Within DFT (r2SCAN), orthorhombic LaTiO3 in Pnma (+6.75% shear strain between [010] and [001]) is found to have a mean NN distance of 2.101 Å, a smallest first-neighbour distance of lanthanum of 2.470 Å and a distance from La to its farthest first-shell neighbor of 2.814 Å.